Calculated properties

V₃PdCu₃Mg [P4mm] by SCAN => N(E) within ~0.2 eV of EF 0.565 states/eV per atom
rock-salt indium(III) nitride [Fm-3m], +1.6% isotropic strain within the (001) plane by PW91 (remark: doubtful) => N(E) within ~0.2 eV of EF 0.022 states/eV per atom
TaSiC₂ [P6₃mc] by SCAN => N(E) within ~0.2 eV of EF 0.322 states/eV per atom
Fe₅Co₃Pt₂ [P4/mmm], -1% isotropic strain within the (001) plane by DFT (PBEsol) => N(E) within ~0.2 eV of EF 0.783 states/eV per atom, DOS spin polarization near EF -55.04 %, largest local magnetic moment (spin contribution) 2.882 Bohr magnetons, E(ε) − E(0) 1.250 meV per atom, mean biaxial stress (tension positive) -1.817 GPa
Ta₂NbN₃ [Cm], +2% isotropic strain within the (001) plane by DFT (PBE) (remark: doubtful) => N(E) within ~0.2 eV of EF 0.049 states/eV per atom
lutetium monotelluride (LuTe) [Fm-3m], in the LuSe lattice by DFT (PBE) => N(E) within ~0.2 eV of EF 0.407 states/eV per atom, average Fermi velocity 9.892 10⁵ m/s, shear modulus (VRH average) 38.80 GPa, E_Hill 107.2 GPa, elastic stiffness constant C11 392.4 GPa, elastic stiffness constant C12 30.65 GPa
PtPd₅Ge₂Si [Pm] by DFT (PBE) => N(E) within ~0.2 eV of EF 0.222 states/eV per atom
CuSnO₂ [P4mm] by LDA+SOC => N(E) within ~0.2 eV of EF 0.443 states/eV per atom, average Fermi velocity 3.311 10⁵ m/s
TiTaSi₂ [P-6m2] by DFT (PBE) => N(E) within ~0.2 eV of EF 0.415 states/eV per atom, average Fermi velocity 6.645 10⁵ m/s
LaRhSi₃ [I4mm], shear strain of +3.6% between the [100] and [001] directions by DFT (PBE) => N(E) within ~0.2 eV of EF 0.354 states/eV per atom, E(ε) − E(0) 4.832 meV per atom, τ_shear 2.393 GPa
hexagonal close-packed technetium by AM05 => N(E) within ~0.2 eV of EF 1.008 states/eV per atom, average Fermi velocity 5.361 10⁵ m/s, Drude ħω_p (rms average over x, y and z) 8.389 eV, basal-plane Drude plasma energy ħω_p 7.801 eV, intraband plasma frequency ωp (E ∥ c) 9.457 eV, direction-averaged ρλ 4.759 10⁻¹⁶ Ω m²
InSn [P3m1] by DFT (PBEsol) => N(E) within ~0.2 eV of EF 0.489 states/eV per atom, average Fermi velocity 9.760 10⁵ m/s